{"formula": "Co5In2Ni", "sg": "R3m", "xc": "DFT (r2SCAN)", "remark": "doubtful: the average over energy may be far from the value at the Fermi level itself, and can even change the other way", "density of states within about 0.2 eV of the Fermi level [states/eV per atom]": 0.746}
{"formula": "Ca2Au2Ga3Al", "sg": "Cm", "xc": "HLE17", "density of states within about 0.2 eV of the Fermi level [states/eV per atom]": 0.324}
{"formula": "ErNiO2", "sg": "R-3m", "xc": "DFT (PBEsol)", "remark": "not the ground state; doubtful: the run may have ended in a false, metastable or unconverged electronic or spin state", "density of states within about 0.2 eV of the Fermi level [states/eV per atom]": 2.886, "mean Fermi velocity [10⁵ m/s]": 0.671, "spin polarisation near the Fermi level [%]": -16.67, "largest spin moment on one atom [μB]": 2.712}
{"formula": "ScIrCoB2", "sg": "I-4m2", "xc": "r2SCAN+SOC", "density of states within about 0.2 eV of the Fermi level [states/eV per atom]": 0.421}
{"formula": "W2As2Se", "sg": "R-3m", "xc": "DFT (LDA)", "density of states within about 0.2 eV of the Fermi level [states/eV per atom]": 0.463}
{"formula": "Mn4SnC2As", "sg": "P-6m2", "case": "fixed Mn4GeC2As cell", "xc": "HSEsol", "density of states within about 0.2 eV of the Fermi level [states/eV per atom]": 0.326, "spin polarisation near the Fermi level [%]": 24.63, "largest spin moment on one atom [μB]": 3.229}
{"formula": "TaS2", "sg": "R-3m", "case": "at 2 GPa", "xc": "HSE06+D3(BJ)", "density of states within about 0.2 eV of the Fermi level [states/eV per atom]": 0.371, "mean Fermi velocity [10⁵ m/s]": 6.918}
{"formula": "WMn2AlB4", "sg": "Pmmm", "case": "fixed CrMn2AlB4 cell", "xc": "DFT (PBEsol)", "density of states within about 0.2 eV of the Fermi level [states/eV per atom]": 0.546, "spin polarisation near the Fermi level [%]": 45.45, "shear modulus (Hill average) [GPa]": 188.9, "Young's modulus (Hill average) [GPa]": 480.1, "largest spin moment on one atom [μB]": 0.694, "Poisson's ratio (Hill average)": 0.270}
{"formula": "Ta4AlW5", "sg": "P4/mmm", "case": "(100) biaxial strain, ε = +1.2%", "xc": "r2SCAN+SOC", "density of states within about 0.2 eV of the Fermi level [states/eV per atom]": 0.665}
{"formula": "Mo3Ga2", "sg": "P4/mbm", "xc": "WC", "density of states within about 0.2 eV of the Fermi level [states/eV per atom]": 0.760}
{"formula": "Ti4MoRh3", "sg": "P4/mmm", "xc": "r2SCAN-L", "density of states within about 0.2 eV of the Fermi level [states/eV per atom]": 0.865}
{"formula": "ZrScP4", "sg": "P6/mmm", "xc": "BEEF-vdW", "density of states within about 0.2 eV of the Fermi level [states/eV per atom]": 0.547}
{"formula": "CdWN2", "sg": "P63/mmc", "xc": "DFT (r2SCAN)", "density of states within about 0.2 eV of the Fermi level [states/eV per atom]": 0.094, "shear modulus (Hill average) [GPa]": 87.82, "Young's modulus (Hill average) [GPa]": 232.5, "elastic constant C11 [GPa]": 482.1, "elastic constant C12 [GPa]": 177.4, "elastic constant C13 [GPa]": 107.0}
{"formula": "BaPdC2O6", "sg": "R-3m", "xc": "DFT (PBEsol)", "density of states within about 0.2 eV of the Fermi level [states/eV per atom]": 0.216}
{"formula": "Zr2Te", "sg": "Cmcm", "case": "+1.5% biaxial strain in the (010) plane", "xc": "HSEsol+SOC", "density of states within about 0.2 eV of the Fermi level [states/eV per atom]": 0.430}
{"formula": "Ta2W5", "sg": "C2/m", "case": "+3% biaxial strain in the (001) plane", "xc": "LAK", "density of states within about 0.2 eV of the Fermi level [states/eV per atom]": 0.386}
{"formula": "Ru3Ir", "sg": "Immm", "xc": "DFT (PBEsol)", "density of states within about 0.2 eV of the Fermi level [states/eV per atom]": 1.610, "mean Fermi velocity [10⁵ m/s]": 3.095}
{"formula": "FeZr2Ga2", "sg": "P4/mbm", "case": "fixed FeTi2Ga2 cell", "xc": "MS-PBEl", "density of states within about 0.2 eV of the Fermi level [states/eV per atom]": 0.435, "spin polarisation near the Fermi level [%]": -4.85, "largest spin moment on one atom [μB]": 1.595}
{"formula": "Ca2CuGa3Al4", "sg": "P-4m2", "xc": "DFT (PBEsol)", "density of states within about 0.2 eV of the Fermi level [states/eV per atom]": 0.220, "shear modulus (Hill average) [GPa]": 28.74, "Young's modulus (Hill average) [GPa]": 75.56, "elastic constant C11 [GPa]": 112.7, "elastic constant C12 [GPa]": 41.80, "elastic constant C13 [GPa]": 39.23}
{"formula": "Zr4NiGaN2", "sg": "P-6m2", "xc": "rSCAN", "density of states within about 0.2 eV of the Fermi level [states/eV per atom]": 0.687}
{"formula": "La4Au3Zn", "sg": "Pmm2", "xc": "DFT (r2SCAN)", "density of states within about 0.2 eV of the Fermi level [states/eV per atom]": 0.780, "shear modulus (Hill average) [GPa]": 14.52, "Young's modulus (Hill average) [GPa]": 40.42, "Poisson's ratio (Hill average)": 0.392, "longitudinal speed of sound in a polycrystal [km/s]": 3.003, "transverse speed of sound in a polycrystal [km/s]": 1.265}
{"formula": "Hf2Mn3Fe", "sg": "R-3m", "xc": "DFT (PBEsol)", "density of states within about 0.2 eV of the Fermi level [states/eV per atom]": 0.955, "spin polarisation near the Fermi level [%]": 7.02, "largest spin moment on one atom [μB]": 1.465}
{"formula": "NbMo", "sg": "Imm2", "xc": "DFT (LDA)", "density of states within about 0.2 eV of the Fermi level [states/eV per atom]": 0.592}
{"formula": "CrMo3C2N2", "sg": "P3m1", "xc": "DFT (PBEsol)", "density of states within about 0.2 eV of the Fermi level [states/eV per atom]": 0.373, "shear modulus (Hill average) [GPa]": 254.7, "Young's modulus (Hill average) [GPa]": 622.2, "elastic constant C11 [GPa]": 648.3, "elastic constant C12 [GPa]": 190.3, "elastic constant C13 [GPa]": 215.4}
{"formula": "Co4PtRh3", "sg": "R3m", "case": "fixed Co4PtMn3 cell", "xc": "DFT (r2SCAN)", "density of states within about 0.2 eV of the Fermi level [states/eV per atom]": 1.085, "spin polarisation near the Fermi level [%]": -47.13, "largest spin moment on one atom [μB]": 2.149}
{"formula": "Ba2ScBiN6", "sg": "P4/mmm", "case": "+2.4% uniaxial deformation along [110], cell otherwise fixed", "xc": "MGGAC", "density of states within about 0.2 eV of the Fermi level [states/eV per atom]": 1.080}
{"formula": "In2Ga2AsSb3", "sg": "R-3m", "xc": "r2SCAN+SOC", "remark": "doubtful", "density of states within about 0.2 eV of the Fermi level [states/eV per atom]": 0.528}
{"formula": "In4Ge3", "sg": "R-3m", "xc": "DFT (PBEsol)", "density of states within about 0.2 eV of the Fermi level [states/eV per atom]": 0.478}
{"formula": "MoCu", "sg": "Pmma", "xc": "DFT (r2SCAN)", "density of states within about 0.2 eV of the Fermi level [states/eV per atom]": 0.677, "mean Fermi velocity [10⁵ m/s]": 4.313}
{"formula": "NbV2CrN4", "sg": "Cmmm", "xc": "hybrid DFT (HSE06)", "remark": "doubtful", "density of states within about 0.2 eV of the Fermi level [states/eV per atom]": 0.184, "spin polarisation near the Fermi level [%]": -34.90, "largest spin moment on one atom [μB]": 2.580}
{"formula": "WCo4", "sg": "I4/m", "xc": "DFT (r2SCAN)", "density of states within about 0.2 eV of the Fermi level [states/eV per atom]": 0.724, "spin polarisation near the Fermi level [%]": -66.91, "shear modulus (Hill average) [GPa]": 104.8, "Young's modulus (Hill average) [GPa]": 275.0, "elastic constant C11 [GPa]": 367.5, "elastic constant C12 [GPa]": 184.3}
{"formula": "NbMo3Co3", "sg": "P-6m2", "case": "-1.5% [11-20] uniaxial strain", "xc": "HSEsol", "density of states within about 0.2 eV of the Fermi level [states/eV per atom]": 0.605}